Calculated properties

With PBEsol, we obtain for MnCo2Ge [P4/mmm, no. 123] (remark: doubtful) a near-Fermi-level density of states (DOS, window half-width ≈ 0.4 eV) of 0.478 states/eV per atom.

With r2SCAN+SOC, we obtain for As-site In (In_As) in Cu3AsS4 [P-43m, no. 215] (1 out of 4) a ΔE_sub of -1.69 eV.